{"formula": "Si2H6 adsorbate on a hydroxylated monoclinic HfO2(001) surface with a bridging OH coverage of 7.6 per nm²", "case": "adsorbed as the whole molecule, 0.95 per square nanometre", "xc": "r2SCAN+rVV10", "d_min(H_ads-Hf_surf) [angstrom]": 2.50, "largest Si-H bond length change, adsorbed minus free molecule [angstrom]": 0.016, "largest Δd(Si-Si) on adsorption [angstrom]": 0.002}
{"formula": "polar orthorhombic (Pca21) ZrO2 with Al on 12.5% of the cation sites and compensating vacancies on 3.12% of the O sites, with the dopants clustered on neighbouring sites", "case": "stress-free, Zr28Al4O62 cell, lowest unconstrained path found for polarization reversal in 32 formula units", "xc": "r2SCAN", "remark": "not checked against measurements", "barrier height for polarization switching [meV per formula unit]": 27.0}
{"formula": "indium gallium oxide (amorphous, 3 In per 1 Ga)", "case": "O vacancy (charge +2)", "xc": "r2SCAN", "remark": "not checked against measurements; a learned potential made the glass; with the core hole its sign may differ; some sites aren't minima in HSE06; some sites include a lasting rearrangement of the glass", "1σ spread of the initial-state O 1s core-level shift over 35 defect sites, each averaged over all O within 4 Å of the defect, referenced to the same atoms without the defect [eV]": 0.14}
{"formula": "bare hexagonal La2O3(0001)", "case": "C atom (bonded to H and 2 C; one of 3 alike) of intact adsorbed aniline, coverage 0.83 per nm²", "xc": "HSE06 ΔSCF on r2SCAN+rVV10 geometries", "remark": "its lab check passed, but had no case like this; a little less sure, as it converged slowly", "C 1s binding energy (referenced to the vacuum level of the adsorbate-free surface, calibrated to one measured line) [eV]": 289.57}
{"formula": "the gas-phase ligand exchange TiI4 + In(CH3)3 → Ti(CH3)I3 + In(CH3)2I", "xc": "transition-state theory with Eckart tunneling on ωB97M-V//ωB97X-D3(BJ)", "remark": "not checked against measurements; part of the path wasn't followed, so the barrier may be higher", "log₁₀ of the second-order rate constant (cm³ molecule⁻¹ s⁻¹) in the infinite-pressure limit at 100 °C": -17.2, "log₁₀ of the second-order rate constant (cm³ molecule⁻¹ s⁻¹) in the infinite-pressure limit at 200 °C": -16.8, "log₁₀ of the second-order rate constant (cm³ molecule⁻¹ s⁻¹) in the infinite-pressure limit at 300 °C": -16.5, "log₁₀ of the second-order rate constant (cm³ molecule⁻¹ s⁻¹) in the infinite-pressure limit at 400 °C": -16.3}
{"formula": "aqueous-phase rupture of the Si–Ge linkage in SiH3-GeH3, a cluster mimicking SiGe, by OH⁻ in the presence of N(CH3)4⁺", "case": "reactants plus 3 explicit H2O, preformed etchant complex conc. 1 M, associative mechanism", "xc": "ωB97M-V/SMD//B3LYP-D4", "remark": "this method missed its lab check; ωB97M-V's barriers for Ge and SiGe are far above those from measured etch rates", "activation free energy at 25 °C (largest rise from the reactants or any earlier minimum) [kJ/mol]": 45.9, "log10 k (Eyring, per bond, k in s⁻¹, 25 °C, 1 M preassociated etchant)": 4.7}
{"formula": "V_Si at the Pd-terminated (11-20) surface of Fe2P-type Pd2Si", "case": "ideal bulk truncation, energetically most favorable termination", "xc": "r2SCAN", "remark": "not checked against measurements; its lowest form is Pd vacancy plus Pd on Si's site; a lower path may exist; this ideal face wouldn't be stable in equilibrium; the crystal distorts easily, so it may depend on the cell", "magnitude of the imaginary phonon frequency at the diffusion saddle point, along [001] [THz]": 1.2}
{"formula": "a Si vacancy near the interface of nitrided SiO2 on the polar faces of 4H-SiC", "case": "6.4 Å into the 4H-SiC from interface 2, the C face, (000-1), of 4H-SiC against nitrided SiO2, at a site bonded to 4 C, Fermi level at the VBM of 4H-SiC, against Si", "xc": "HSE06", "remark": "one site in one model; the defect moves or rebonds away from this site; not checked against measurements", "formation energy (q = +2) [eV]": 4.09, "formation energy (q = +1) [eV]": 5.43, "formation energy (q = 0) [eV]": 7.47}
{"formula": "hydroxylated (010) surface of β-Ga2O3 with terminal and bridging OH densities of 5.8 and 5.8 nm⁻², respectively", "case": "reaction O-GaEt2* + O3 → O-GaEt(CH2CH2-OOOH)* (oxidant's insertion; following O-H* + GaEt3 → O-GaEt2* + C2H6; the grafted Ga is bonded to one O and one OH of the surface), 1.37 nm² supercell", "xc": "r2SCAN+rVV10", "remark": "not checked against measurements; a higher saddle may lie on the way; a lower path may exist; an electron probably moves on adsorption; one determinant describes ozone poorly; the surface has already gained unpaired spins", "Ea from the adsorbed state [eV]": 1.36}
{"formula": "adsorbed CH3NCH2 on the Si-terminated (110) surface of Mo3Si at a preadsorbed Si coverage of 11.8 atoms nm⁻²", "case": "supercell area of 1.35 nm²", "xc": "rev-vdW-DF2", "d_min(C–Si), adsorbate C to surface Si [angstrom]": 1.93, "d_min(N–Si), adsorbate N to surface Si [angstrom]": 1.73, "longest intra-adsorbate C-H bond length [angstrom]": 1.11, "length of the C–N bond in the adsorbed state [angstrom]": 1.46}
{"formula": "shorted FeCAP made of (111)-oriented Pca21 ZrO2 and Ru(0001) electrodes", "case": "6 cation planes thick, hcp Ru strained to fit the film, abrupt single-domain model, polarization counted from cubic fluorite, with 1/2 O added for each outermost cation at its top interface, polarized away from the top interface", "xc": "RPBE on r2SCAN+rVV10 geometries", "remark": "not checked against measurements; includes any change in the interface's reconstruction", "ΔE vs. stoichiometric interface (ref. O2, 0 K, no correction) [eV per O added]": -1.89}
{"formula": "a-In2O3", "case": "O atom (bonded to 4 In; 3.97 Å from the defect) at an O vacancy holding one H (charge +1; as H on metal; the missing O was bonded to 4 In; nearest metals In at 1.9 Å, In at 2.2 Å, In at 2.2 Å, In at 2.7 Å and In at 3.4 Å)", "xc": "r2SCAN", "remark": "not checked against measurements; a learned potential made the glass; without the cell's charged background, about 0.2 eV higher per unit of positive charge; with the core hole its sign may differ", "initial-state ΔBE(O 1s) vs. the O mean in the defect-free film [eV]": 0.28, "defect-induced initial-state shift in the O 1s binding energy of the same atom [eV]": 0.10}
{"formula": "(0001)-oriented β-Si3N4 with 6.0 NH2 and 6.0 NH surface species per nm²", "case": "band of the symmetric N-H stretch of weakly hydrogen-bonded NH2 bonded to Hf and Si (one mode per cell) at the reacting site before the step N-Hf(NH2)(NMe2)2* + NH3 → N-Hf(NH2)2(NMe2)* + HNMe2 (earlier: Hf(NMe2)4 binds at N-H and loses NMe2 as HNMe2, then NH3 replaces the grafted group's NMe2 with NH2, releasing HNMe2), 1.5 nm² surface cell", "xc": "r2SCAN+rVV10", "remark": "not checked against measurements", "absolute IR intensity A per cell (E-field perpendicular to the surface) [km/mol]": 0.0}
{"formula": "wurtzite AlN", "sg": "P63mc", "case": "Co on Al's site, charge -2, spin 1, about C1 symmetry, nucleus: Al with 4 N at 1.81 to 1.94 Å, 3.01 Å from the atom with the most spin", "xc": "r2SCAN on HSE06 geometries", "remark": "the isotropic part lacks core polarization", "²⁷Al isotropic hyperfine coupling constant [MHz]": 2.14, "²⁷Al dipolar hyperfine coupling b (A∥ = a_iso + 2b) [MHz]": 0.81}
{"formula": "(101) surface of α-cristobalite SiO2 with a single-silanol density of 4.9 nm⁻²", "case": "etch step (*NH)Si(CH3)3 + HF(g) + H2O(g) → *NH2 + H2O(g) + SiF(CH3)3(g) (HF breaking the last Si-N back bond, with H2O as the proton's relay), cell area 1.63 nm²", "xc": "r2SCAN+rVV10", "remark": "not checked against measurements; a better way to the gas may need less", "energy cost of releasing both volatile products from the surface into the gas phase [eV]": 1.24}
{"formula": "clean (110) surface of molybdenum", "case": "band of the C-O stretch of O bonded to C and two Mo (the lower in wavenumber of 2 such; one mode per cell) at the reacting site after the step W(CO)6 → W(CO)5* + CO*, 1.1 nm² surface cell", "xc": "r2SCAN+rVV10", "remark": "not checked against measurements; the product may have lower forms", "absolute IR intensity A per cell (E-field perpendicular to the surface) [km/mol]": 1.2}
{"formula": "rhombohedral LaAlO3", "sg": "R-3c, No. 167", "case": "vacancy-F pair (Vac_La–F_O), lowest-energy structure taken separately for each charge", "xc": "HSEsol", "remark": "rough, as the host's stress is far from linear; not checked against measurements", "lowest principal elastic dipole moment at charge -2 and EF = Ev (positive sign: defect expands the lattice) [eV]": -7.6, "intermediate principal double-force moment of the defect (elastic dipole, positive = expansive), charge -2, Fermi level at the top of the valence band [eV]": 1.3, "highest principal component of the elastic dipole tensor, P_max (charge state -2, Fermi level at the valence band maximum, positive for expansion of the host) [eV]": 5.4}
{"formula": "Si", "case": "Cr-Ga pair (Cr_i–Ga_Si), charge +1, spin 2, about Cs symmetry, nucleus: Si with 4 Si at 2.33 to 2.41 Å and 1 Cr at 2.54 Å, 2.54 Å from the atom with the most spin", "xc": "PBEsol on HSE06 geometries", "atomic spin population (Voronoi partitioning) [electrons]": 0.089}
{"formula": "cubic diamond (C)", "case": "Ge–vacancy pair (Vac_C–Ge_C), charge -1, spin 1/2, about C2h symmetry, nucleus: C with 4 C at 1.53 to 1.56 Å, 1.53 Å from the atom with the most spin, mean of 4 alike", "xc": "DD-PBE0 on HSE06 geometries", "¹³C isotropic hyperfine parameter a_iso [MHz]": -6.30, "¹³C anisotropic hyperfine parameter b (A∥ = a + 2b) [MHz]": 0.53, "atomic spin population (Voronoi partitioning) [electrons]": -0.001}
{"formula": "Br-doped ZnSe (F-43m, 3.4×10²⁰ cm⁻³, 1.56% of Se sites substituted)", "case": "periodically repeated neutral dopants, lattice constants fixed at the undoped r2SCAN values, no SOC", "xc": "r2SCAN", "remark": "not checked against measurements", "number of conduction electrons per impurity atom": 1}
{"formula": "indium zinc oxide (amorphous, 1 In per 3 Zn)", "case": "O atom (bonded to 2 In and 2 Zn; 2.75 Å from the defect) at an O vacancy holding one H (charge -1; as H on metal; the missing O was bonded to 3 In and 1 Zn; nearest metals In at 1.6 Å, In at 2.0 Å, Zn at 2.3 Å, In at 2.7 Å and In at 3.6 Å)", "xc": "r2SCAN", "remark": "not checked against measurements; a learned potential made the glass; it may ionize in a larger cell; metals trap two of the electrons, and in HSE06 such forms are almost never as stable as charge +1; without the cell's charged background, about 0.2 eV higher per unit of positive charge; with the core hole its sign may differ", "initial-state ΔBE(O 1s) vs. the O mean in the defect-free film [eV]": -0.06, "defect-induced initial-state shift in the O 1s binding energy of the same atom [eV]": -0.11}
{"formula": "indium zinc oxide (amorphous, 1 In per 2 Zn)", "case": "O atom (bonded to 1 In and 3 Zn; 2.26 Å from the defect) at an O vacancy holding two H (charge +2; as one H on metal and a hydroxyl; the missing O was bonded to 2 In and 2 Zn; nearest metals Zn at 1.9 Å, In at 2.4 Å, Zn at 2.7 Å, In at 2.7 Å and Zn at 3.1 Å)", "xc": "HSE06 on r2SCAN geometries", "remark": "such values missed their lab check; a learned potential made the glass", "¹⁷O quadrupole coupling C_Q (eQV_zz/h) [MHz]": -2.77}
{"formula": "amorphous phase of In-Ga-Zn-O with 2:3:1 cation stoichiometry", "case": "O atom (bonded to 2 In and 1 Ga; 2.97 Å from the defect) at an O vacancy holding two H (charge 0; as two H on metals; the missing O was bonded to 2 In and 2 Ga; nearest metals Ga at 2.2 Å, In at 2.3 Å, In at 2.4 Å, Ga at 2.5 Å and In at 3.4 Å)", "xc": "r2SCAN", "remark": "such values missed their lab check; a learned potential made the glass", "¹⁷O quadrupole coupling C_Q (eQV_zz/h) [MHz]": 4.48, "asymmetry parameter η of the electric field gradient tensor": 0.81}
{"formula": "rearranged, initially bare monoclinic ZrO2(001) surface at an adsorbed HF coverage of 11.2 nm⁻²", "case": "1.07 nm² supercell", "xc": "r2SCAN+rVV10", "remark": "a rebuilt layer, which a real surface needn't reach", "no. of broken back bonds (whole cell)": 4}
{"formula": "gaseous SiOCl(OH)", "case": "name: chloro(hydroxo)oxosilicon", "xc": "G0W0@ωB97X-D3(BJ)//ωB97X-D3(BJ)", "BE of occupied level 7 (levels counted from the highest, degeneracies grouped) [eV]": 16.3}
{"formula": "polar orthorhombic (Pca21) ZrO2 with Sr on 6.25% of the cation sites and compensating vacancies on 3.12% of the O sites", "case": "(111) film at -2% biaxial strain, one quasi-random Zr30Sr2O62 cell", "xc": "r2SCAN+rVV10", "remark": "not checked against measurements", "calculated VBM–CBM gap (counting any defect levels) [eV]": 4.10}
{"formula": "Zr/Rh(110) (single adatom)", "xc": "transition-state theory on RPBE with PBEsol's prefactor", "remark": "the same calculation in r2SCAN+rVV10 missed its lab check on barriers; the adatom is metastable, as it's lower once it enters or rearranges the surface", "single-path hopping rate in the most favorable direction at 25 °C [s⁻¹]": 8e+08, "single-path hopping rate in the most favorable direction at 100 °C [s⁻¹]": 3.6e+09, "single-path hopping rate in the most favorable direction at 250 °C [s⁻¹]": 2e+10, "single-path hopping rate in the most favorable direction at 400 °C [s⁻¹]": 5.1e+10}
{"formula": "indium gallium oxide (amorphous, 1 In per 1 Ga)", "case": "Ga atom (with a share of the trapped electrons; neighbours O at 1.89 and 2.03 Å; H at 1.70 Å; nearest metal In at 2.64 Å; 1.53 Å from the defect) at an O vacancy holding one H (charge -1; as H on metal; the missing O was bonded to 3 In and 1 Ga; nearest metals Ga at 1.5 Å, In at 2.4 Å, In at 2.4 Å, In at 2.5 Å and Ga at 3.6 Å)", "xc": "r2SCAN", "remark": "not checked against measurements; a learned potential made the glass; it may ionize in a larger cell; metals trap two of the electrons, and in HSE06 such forms are almost never as stable as charge +1; without the cell's charged background, about 0.2 eV higher per unit of positive charge; with the core hole its sign may differ", "initial-state ΔBE(Ga 1s) vs. the Ga mean in the defect-free film [eV]": 0.48, "defect-induced initial-state shift in the Ga 1s binding energy of the same atom [eV]": -0.12}
{"formula": "AuAl2", "sg": "Fm-3m", "case": "Sn migration by the vacancy mechanism, on Al's site, paired with a vacancy of Al", "xc": "r2SCAN", "Bader atomic charge of tin in the transition-state configuration [e]": 0.47, "transition-state tin magnetic moment [μB]": 0, "saddle-point relaxation volume [Å3]": 8.8, "minimum Sn-Au distance at the transition state [angstrom]": 2.68, "minimum Sn-Al distance at the transition state [angstrom]": 3.05}
{"formula": "initially bare 4H-SiC(11-20), after adsorbing 14.9 H per nm²", "case": "reaction H(g) → H(surface), 1.07 nm² cell", "xc": "RPBE//r2SCAN+rVV10", "remark": "r2SCAN+rVV10 missed its lab check on metals", "mean energy of reaction for building up this coverage from zero [eV]": -3.39}
{"formula": "NiAl", "sg": "Pm-3m, No. 221", "case": "Os diffusion by exchange with a vacancy, substitutional on the Ni site, paired with V_Ni", "xc": "optB86b-vdW on r2SCAN geometries", "remark": "the same calculation in r2SCAN missed its lab check", "extrinsic diffusion activation energy (fixed vacancy concentration) [eV]": 3.61}
{"formula": "reduced-density amorphous InGaZnO4 (ρ = 4.75 g cm⁻³)", "case": "In atom (neighbours O at 2.05, 2.11, 2.13, 2.14 and 2.23 Å; nearest metal Zn at 2.94 Å; 4.37 Å from the defect) at an O vacancy holding one H (charge 0; as H on metal; the missing O was bonded to 2 In, 1 Ga and 1 Zn; nearest metals In at 1.9 Å, In at 2.5 Å, Zn at 2.6 Å, Ga at 2.9 Å and Zn at 3.4 Å)", "xc": "HSE06 on r2SCAN geometries", "remark": "not checked against measurements; a learned potential made the glass; it may ionize in a larger cell; this method's Ga and In couplings were 30 to 70% too small in two measured radicals; the isotropic part lacks core polarization; this form is never the stable one in HSE06", "isotropic hyperfine parameter a for In-115 [MHz]": 152, "¹¹⁵In HFCC (smallest-magnitude principal component) [MHz]": 150, "second-strongest principal hyperfine coupling to the indium-115 nucleus [MHz]": 151, "¹¹⁵In A-tensor principal value (largest by absolute value) [MHz]": 154}